{"compound": "monoclinic Cd3Mg2Te5", "space_group": "Cm", "system": "Al_Cd (site 2 of 3), 1 out of 9", "method": "SevenNet-l3i5 (machine-learned potential)", "energy of substitution [eV]": 0.20}
{"compound": "4H-silicon carbide", "system": "Al_Si (site 2 of 2), 1 out of 16", "method": "DFT-PBE", "remark": "doubtful: it includes the strain energy of another functional's geometry", "energy of substitution [eV]": 1.65}
{"compound": "NbWS4", "space_group": "R3m", "system": "Fe substituting for Nb, 1 in 4", "method": "vdW-DF-cx", "remark": "doubtful: it includes the strain energy of another functional's geometry", "energy of substitution [eV]": 1.58}
{"compound": "rhombohedral GaAlNP", "space_group": "R3m", "system": "Si_P, 1 out of 7", "method": "DFT-PBE", "remark": "doubtful: it includes the strain energy of another functional's geometry", "energy of substitution [eV]": 2.41}
{"compound": "NaTl-type ZnLi", "space_group": "Fd-3m", "system": "Cd_Zn, 1 out of 16", "method": "DFT-PBEsol", "remark": "doubtful: it includes the strain energy of another functional's geometry", "energy of substitution [eV]": -0.03}
{"compound": "monoclinic NbTi3Si8", "space_group": "Cm", "system": "Hf_Ti (site 1 of 2), 1 out of 6", "method": "SCAN", "remark": "doubtful: it includes the strain energy of another functional's geometry", "energy of substitution [eV]": 0.22}
{"compound": "ZnSiAsBi", "space_group": "R3m", "system": "P substituting for As, 1 in 7", "method": "DFT-PBE", "energy of substitution [eV]": -0.22}
{"compound": "monoclinic Sn5S2Se3", "space_group": "C2/m", "system": "Sb_S, 1 out of 6", "method": "r2SCAN+rVV10", "remark": "doubtful: it includes the strain energy of another functional's geometry", "energy of substitution [eV]": 1.40}
{"compound": "rhombohedral calcium nitride chloride", "space_group": "R-3m", "system": "Si_N, 1 out of 7", "method": "DFT-PBE", "remark": "doubtful: it includes the strain energy of another functional's geometry", "energy of substitution [eV]": 3.85}
{"compound": "tetragonal PtCaSi3", "space_group": "I4mm", "system": "Sr_Ca, 1 out of 5", "method": "DFT-PBEsol", "energy of substitution [eV]": -0.03}
{"compound": "orthorhombic NiCoSi2", "space_group": "Pmc21", "system": "As_Si (next to 4 Co, 2 Ni and 2 Si), 1 out of 16", "method": "DFT (r2SCAN)", "energy of substitution [eV]": 0.54}
{"compound": "tetragonal CSiO4", "space_group": "I41md", "system": "As_O (1-fold site), 1 out of 16", "method": "revTPSS", "remark": "doubtful: it includes the strain energy of another functional's geometry", "energy of substitution [eV]": 7.19}
{"compound": "monoclinic GeSi3O8", "space_group": "C2", "system": "Al_Si (site 1 of 2), 1 out of 6", "method": "PET-OMat-S (machine-learned potential)", "energy of substitution [eV]": 2.32}
{"compound": "monoclinic AlGa5N6", "space_group": "Cm", "system": "P_N (site 3 of 6), 1 out of 18", "method": "DFT (LDA)", "remark": "doubtful: it includes the strain energy of another functional's geometry", "energy of substitution [eV]": 2.89}
{"compound": "tsumoite (bismuth monotelluride)", "system": "Pb_Bi (site 1 of 3), 1 out of 18", "method": "PET-OMat-S (machine-learned potential)", "remark": "doubtful: it includes the strain energy of another functional's geometry", "energy of substitution [eV]": -0.44}
{"compound": "trigonal PtSnSe4", "space_group": "P-3m1", "system": "Cr_Sn, 1 out of 4", "method": "rev-vdW-DF2", "energy of substitution [eV]": -0.46}
{"compound": "monoclinic Mo3W2Si3", "space_group": "C2/c", "system": "Ge_Si (next to 4 Mo, 2 Si and 4 W), 1 out of 12", "method": "DFT (r2SCAN)", "energy of substitution [eV]": 1.12}
{"compound": "orthorhombic GaInAs2", "space_group": "Amm2", "system": "Zn_Ga (site 1 of 2), 1 out of 8", "method": "DFT (r2SCAN)", "remark": "doubtful: it includes the strain energy of another functional's geometry", "energy of substitution [eV]": 0.73}
{"compound": "rhombohedral Y2CO", "space_group": "R-3m", "system": "N_O, 1 out of 7", "method": "DFT-PBEsol", "energy of substitution [eV]": 3.57}
{"compound": "tetragonal PbSiGe2", "space_group": "P-4m2", "system": "Bi_Ge, 1 out of 16", "method": "DFT (r2SCAN)", "remark": "doubtful: it includes the strain energy of another functional's geometry", "energy of substitution [eV]": 0.83}
{"compound": "Ge2BiSbTe5", "space_group": "R3m", "system": "Sc substituting for Bi, 1 in 4", "method": "optB88-vdW", "remark": "doubtful: it includes the strain energy of another functional's geometry", "energy of substitution [eV]": -2.43}
{"compound": "ZrOsP", "space_group": "P31m", "system": "S substituting for P (next to 6 Os and 3 Zr), 1 in 9", "method": "MACE-MPA-0 (machine-learned potential)", "energy of substitution [eV]": 0.74}
{"compound": "W2C", "space_group": "P-31m", "system": "B substituting for C (site 2 of 2), 1 in 9", "method": "DFT-PBE", "energy of substitution [eV]": -0.31}
{"compound": "rock-salt ZrN", "space_group": "Fm-3m", "system": "O substituting for N, 1 in 16", "method": "DFT (r2SCAN)", "energy of substitution [eV]": -1.46}